First-principles data

r²SCAN gives Mg2ScSn [P4/mmm, no. 123] (pressure: 2 GPa) a volumetric strain of -3.046 %.